Computed values

Formula  Space group  System  Method  Remark  Result
monoclinic hafnium(IV) oxide  P2<sub>1</sub>/c, No. 14  substitutional titanium impurity at the hafnium site, net spin 0 μB at charge 0 and 1 μB at charge -1  HSE06 hybrid DFT  the host also self-traps holes; such energies were too low in their lab check  photon energy of vertical emission on hole capture at charge -1, if radiative 2.73 eV; vertical photoionization energy for hole emission from charge state 0 4.78 eV
baddeleyite (zirconium(IV) oxide)  -  substitutional tungsten impurity at the zirconium site, net spin 2 μB at charge 0 and 3 μB at charge -1  HSE06 hybrid DFT  the host also self-traps holes; such energies were too low in their lab check  photon energy of vertical emission on hole capture at charge -1, if radiative 3.49 eV
beta-trisilicon tetranitride  P6<sub>3</sub>/m, No. 176  nitrogen–silicon divacancy, on the N site with 3 Si neighbours at a mean 1.73 Å, net spin 1 μB at charge -2 and 0 μB at charge -3  DD-r2SCAN  one charge is never the lowest (negative U); such values missed their lab check  vertical emission energy for recombination of a conduction band electron with the defect in charge state -2 2.95 eV; vertical optical transition energy for electron ionization at q = -3 4.78 eV; photon energy of vertical emission on hole capture at charge -3, if radiative 2.17 eV; vertical photoionization energy for hole emission from charge state -2 4.00 eV
wurtzite gallium mononitride  -  substitutional palladium impurity at the gallium site, net spin 3 μB at charge 0 and 2 μB at charge -1  HISS  such values missed their lab check  vertical emission energy for recombination of a conduction band electron with the defect in charge state 0 1.32 eV; vertical optical transition energy for electron ionization at q = -1 2.36 eV; photon energy of vertical emission on hole capture at charge -1, if radiative 1.70 eV; vertical photoionization energy for hole emission from charge state 0 2.74 eV
monoclinic gallium sesquioxide  -  substitutional arsenic impurity at the oxygen site, on the O site with 3 Ga neighbours at a mean 1.91 Å, net spin 0 μB at charge +3 and 1 μB at charge +2, in a metastable form at charge +3  DD-r2SCAN  it has rearranged away from the named sites; a lower electronic state was found; one charge is never the lowest (negative U); the host also self-traps holes; such values missed their lab check  photon energy of vertical emission on hole capture at charge +2, if radiative 1.02 eV; vertical photoionization energy for hole emission from charge state +3 5.14 eV
zincblende SiGe  -  manganese interstitial defect, an ordered alloy, net spin 5 μB at charge +2 and 4 μB at charge +1  DD-r2SCAN  such values missed their lab check  vertical emission energy for recombination of a conduction band electron with the defect in charge state +2 0.73 eV; vertical optical transition energy for electron ionization at q = +1 0.90 eV; photon energy of vertical emission on hole capture at charge +1, if radiative 0.19 eV; vertical photoionization energy for hole emission from charge state +2 0.37 eV
α-Al2O3  R-3c  vacancy of Al, net spin 3 μB at charge +2 and 2 μB at charge +1  r2SCAN meta-GGA  the same atoms are lower as another defect; the spin is unsure; such energies were too low in their lab check  vertical emission energy for recombination of a conduction band electron with the defect in charge state +2 6.19 eV; vertical photoionization energy for hole emission from charge state +2 0.96 eV
c-elemental silicon  -  substitutional silver atom adjacent to a hydrogen interstitial defect, net spin 1 μB at charge +1 and 2 μB at charge 0  HSE06 hybrid DFT  the spin is unsure; such energies were too low in their lab check  vertical emission energy for recombination of a conduction band electron with the defect in charge state +1 0.83 eV; vertical optical transition energy for electron ionization at q = 0 1.05 eV; photon energy of vertical emission on hole capture at charge 0, if radiative 0.09 eV; vertical photoionization energy for hole emission from charge state +1 0.31 eV
α-quartz silicon(IV) oxide  P3<sub>2</sub>21, No. 154  substitutional tin impurity at the silicon site, net spin 0 μB at charge 0 and 1 μB at charge -1  DD-r2SCAN  the same atoms are lower as another defect; such values missed their lab check  vertical emission energy for recombination of a conduction band electron with the defect in charge state 0 0.67 eV; vertical optical transition energy for electron ionization at q = -1 4.85 eV; photon energy of vertical emission on hole capture at charge -1, if radiative 5.73 eV; vertical photoionization energy for hole emission from charge state 0 9.91 eV
4H-carborundum  P6<sub>3</sub>mc, No. 186  carbon divacancy, on the quasi-cubic site of C and the quasi-cubic site of C, net spin 1 μB at charge +1 and 0 μB at charge 0  r2SCAN meta-GGA  such energies were too low in their lab check  vertical emission energy for recombination of a conduction band electron with the defect in charge state +1 0.82 eV; vertical optical transition energy for electron ionization at q = 0 1.75 eV; photon energy of vertical emission on hole capture at charge 0, if radiative 0.86 eV; vertical photoionization energy for hole emission from charge state +1 1.79 eV
diamond-cubic germanium  Fd-3m, No. 227  substitutional platinum atom, net spin 1 μB at charge +1 and 0 μB at charge 0  DD-r2SCAN  the spin is unsure; such values missed their lab check  vertical emission energy for recombination of a conduction band electron with the defect in charge state +1 0.54 eV; vertical photoionization energy for hole emission from charge state +1 0.17 eV
C  Fd-3m  vacancy of C, net spin 0 μB at charge +2 and 1 μB at charge +1  DD-r2SCAN  such values missed their lab check  vertical emission energy for recombination of a conduction band electron with the defect in charge state +2 5.23 eV; vertical optical transition energy for electron ionization at q = +1 5.48 eV; photon energy of vertical emission on hole capture at charge +1, if radiative 0.11 eV; vertical photoionization energy for hole emission from charge state +2 0.36 eV
wurtzite AlN  P63mc  Sn on Al's site, net spin 0 μB at charge +1 and 1 μB at charge 0  DD-r2SCAN  one charge is never the lowest (negative U); such values missed their lab check  vertical emission energy for recombination of a conduction band electron with the defect in charge state +1 0.42 eV; vertical optical transition energy for electron ionization at q = 0 2.69 eV; photon energy of vertical emission on hole capture at charge 0, if radiative 3.96 eV; vertical photoionization energy for hole emission from charge state +1 6.23 eV
monoclinic InGaZnO<sub>4</sub> (indium gallium zinc oxide)  P2/m, No. 10  substitutional selenium impurity at the oxygen site, with its cations ordered, on the O site with 2 Ga + 2 Zn neighbours at a mean 2.03 Å, net spin 1 μB at charge +1 and 0 μB at charge 0, in a metastable form at charge 0  DD-r2SCAN  one charge is never the lowest (negative U); such values missed their lab check  vertical emission energy for recombination of a conduction band electron with the defect in charge state +1 1.50 eV; vertical optical transition energy for electron ionization at q = 0 3.12 eV; photon energy of vertical emission on hole capture at charge 0, if radiative 0.96 eV; vertical photoionization energy for hole emission from charge state +1 2.58 eV